First-principles data

Cu2GaAl2 in #164
functional: r2SCAN
mass per unit volume: 5.70 g/cm³
energy above the convex hull of competing phases: 61 meV per atom
cohesive energy per atom: 3.70 eV atom⁻¹
D(EF): 0.25 per eV per atom

NaSr2Ta3O9 in #165
functional: r2SCAN
mass per unit volume: 7.68 g/cm³
energy above the convex hull of competing phases: 24 meV per atom
cohesive energy per atom: 6.66 eV atom⁻¹
D(EF): 0.19 per eV per atom

CsKNaAlH2F4 in #119
functional: r²SCAN+rVV10
mass per unit volume: 3.46 g/cm³
energy above the convex hull of competing phases: 46 meV per atom
cohesive energy per atom: 3.90 eV atom⁻¹

CsTa2RuTe3 in #11
functional: vdW-DF3-opt2
mass per unit volume: 7.93 g/cm³
energy above the convex hull of competing phases: 7 meV per atom
D(EF): 0.32 per eV per atom

ordered In0.75Al0.25P in #215
functional: r2SCAN
mass per unit volume: 4.24 g/cm³
energy above the convex hull of competing phases: 9 meV per atom
cohesive energy per atom: 3.51 eV atom⁻¹

TaVMoSi6 in #3
functional: r2SCAN
mass per unit volume: 6.81 g/cm³
energy above the convex hull of competing phases: 31 meV per atom
cohesive energy per atom: 5.56 eV atom⁻¹
D(EF): 0.36 per eV per atom

AlGeSe in #166
functional: r²SCAN+D4
mass per unit volume: 4.07 g/cm³
energy above the convex hull of competing phases: 12 meV per atom

Ba8AgP5 in #82
functional: r²SCAN+rVV10
mass per unit volume: 4.83 g/cm³
energy above the convex hull of competing phases: -5 meV per atom
cohesive energy per atom: 3.92 eV atom⁻¹

double perovskite Ba2ScNbO6 in Fm-3m
functional: r2SCAN
mass per unit volume: 6.04 g/cm³
energy above the convex hull of competing phases: -88 meV per atom
cohesive energy per atom: 6.58 eV atom⁻¹

Cd3Te2S in #156
functional: r²SCAN+rVV10
mass per unit volume: 5.53 g/cm³
energy above the convex hull of competing phases: 45 meV per atom
cohesive energy per atom: 2.56 eV atom⁻¹

Hf4Ta8BiSb2As in #25, ISPIN = 1
functional: r2SCAN
mass per unit volume: 14.23 g/cm³
cohesive energy per atom: 6.49 eV atom⁻¹
D(EF): 0.453 per eV per atom

Sc3Hf4Ir4Pt3Sb7 in #160
functional: r2SCAN
mass per unit volume: 11.48 g/cm³
energy above the convex hull of competing phases: 8 meV per atom
cohesive energy per atom: 5.95 eV atom⁻¹

Sr2Ni2Cu in P-3m1
functional: r2SCAN
mass per unit volume: 4.61 g/cm³
energy above the convex hull of competing phases: 8 meV per atom
cohesive energy per atom: 3.41 eV atom⁻¹
D(EF): 0.71 per eV per atom

YAl in #63
functional: r2SCAN
mass per unit volume: 3.88 g/cm³
energy above the convex hull of competing phases: 13 meV per atom
cohesive energy per atom: 4.32 eV atom⁻¹
D(EF): 0.63 per eV per atom
measured: density = 3.921 g/cm³ (X-ray density)

Zn2GeO4 in R-3
functional: r2SCAN
mass per unit volume: 4.75 g/cm³
energy above the convex hull of competing phases: 15 meV per atom
cohesive energy per atom: 4.31 eV atom⁻¹
measured: density = 4.823 g/cm³ (R-3)

211 MAX phase Ti2AlC
functional: r2SCAN
mass per unit volume: 4.04 g/cm³
energy above the convex hull of competing phases: -13 meV per atom
cohesive energy per atom: 5.94 eV atom⁻¹
D(EF): 0.31 per eV per atom
measured: density = 4.1 g/cm³ (211 MAX phase)

AlBS3 in #9
functional: r²SCAN+rVV10
mass per unit volume: 2.51 g/cm³
energy above the convex hull of competing phases: 89 meV per atom
cohesive energy per atom: 4.62 eV atom⁻¹

Cu2In9O2N6 in #119
functional: r2SCAN
mass per unit volume: 6.93 g/cm³
energy above the convex hull of competing phases: 147 meV per atom
cohesive energy per atom: 3.60 eV atom⁻¹
D(EF): 0.13 per eV per atom

AgGaTeS in #9
functional: r2SCAN
mass per unit volume: 5.43 g/cm³
energy above the convex hull of competing phases: 29 meV per atom
cohesive energy per atom: 3.19 eV atom⁻¹

Rb4Si5O12 in P42/n
functional: r2SCAN
mass per unit volume: 3.19 g/cm³
energy above the convex hull of competing phases: -3 meV per atom
cohesive energy per atom: 5.66 eV atom⁻¹

NaAg2 in #227
functional: r2SCAN
mass per unit volume: 6.39 g/cm³
energy above the convex hull of competing phases: -43 meV per atom
cohesive energy per atom: 2.35 eV atom⁻¹
D(EF): 0.27 per eV per atom

YCu4Si3 in P4/mmm
functional: r2SCAN
mass per unit volume: 5.96 g/cm³
energy above the convex hull of competing phases: 38 meV per atom
cohesive energy per atom: 4.59 eV atom⁻¹
D(EF): 0.29 per eV per atom

Bi2MgO6 in Pbcn
functional: r2SCAN
mass per unit volume: 7.96 g/cm³
energy above the convex hull of competing phases: 26 meV per atom
cohesive energy per atom: 3.97 eV atom⁻¹

IrAl4 in #12
functional: r2SCAN
mass per unit volume: 6.28 g/cm³
cohesive energy per atom: 4.81 eV atom⁻¹
D(EF): 0.264 per eV per atom